At the GGA-PBEsol level, CaNSb in P2_1/m, #11 (remark: without LO-TO splitting) shows a highest optical phonon frequency at Γ of 619 1/cm.
According to HSE12, AsCuMn in P4/nmm, #129 (-3% biaxial strain in the (001) plane, other dimensions held) (remark: not the ground state; doubtful: it relaxed to a cell whose proportions differ from the given one's by over 8%) has a net magnetic moment μ of 1.6 μ_B/atom.
According to GGA-PBEsol, B4BiP2Sb in P-4m2, #115 has a bulk modulus of 125 GPa.
At the MACE-MPA-0 (machine-learned potential) level, GdLaMg2Pt4Sc4 in C2/m, #12 shows a bulk modulus of 69 GPa.
According to GGA-PBEsol, stannite Ag2CdSe4Sn (+4.5% biaxial strain in the (110) plane) has an E_strained − E_unstrained of 25.18 meV per atom and an avg. in-plane stress (+ = tension) of 3.316 GPa.
According to rVV10, ordered LaTe0.25Se0.75At in Cm, #8 has a computed E_g (direct) of 1.997 eV.
At the r²SCAN level, Ag2AsCuTe4 in I-4, #82 (+2% biaxial strain in the (110) plane) shows a lowest q = 0 optical phonon frequency ν_opt (minus sign if imaginary) of 25.37 1/cm.
According to TPSS, AgPd2W in P4/mmm, #123 has a density of states within about 0.2 eV of the Fermi energy of 0.476 states/eV per atom and an average electron speed at the Fermi level of 5.513 10⁵ m/s.